* CoPtSi4 (space group P4/mmm), (101)-oriented surface, 9.6 Å thick: DFT (LDA) (remark: doubtful: it includes the strain energy of another functional's geometry) E_surf 1.29 J/m^2
* YSc2N3 (space group P4/mmm): MACE-MPA-0 (machine-learned potential) E_f -1.82 eV atom⁻¹
* NbC (space group I4/mmm), substitutional B on the C site, doped at 1 in 16, biaxially strained by +1.6% in the (001) plane: BLYP (remark: doubtful: it includes the strain energy of another functional's geometry) energy of substitution 0.24 eV
* PdSe2 (space group Pa-3), (111) surface, 7.2 Å film: DFT-PBE E_surf 0.57 J/m^2